First-principles data

According to r2SCAN, Zn2SiF8 (space group C2/m) (remark: doubtful) has a harmonic average of the effective mass of holes over crystal directions of 2.500 m_0.
According to sX-LDA, triclinic InGaAl4P6 (space group P1, No. 1) has a harmonic average of the effective mass of holes over crystal directions of 0.294 m_0.
At the PBEsol level, trigonal Mg6SSe5 (space group P31m, No. 157) shows a harmonic average of the effective mass of holes over crystal directions of 0.571 m_0, a Voigt–Reuss–Hill shear modulus of 15.00 GPa, a Young's modulus E in the Hill approximation of 40.89 GPa, an elastic stiffness coefficient c11 of 71.69 GPa, an elastic stiffness coefficient c12 of 42.60 GPa and an elastic stiffness coefficient c13 of 37.07 GPa.
At the LDA level, Sn3PtS8 (space group P2/m) shows a harmonic average of the effective mass of holes over crystal directions of 1.742 m_0.